crystal & space group & functional & remark & ScTaGa$_2$As$_2$–YTaGa$_2$As$_2$ mixing energy (F222 endmembers as reference) [meV/atom] \\
\hline
YScTa2Ga4As4 & C222 & PBE & doubtful: it includes the strain energy of another functional's geometry & 1.280 \\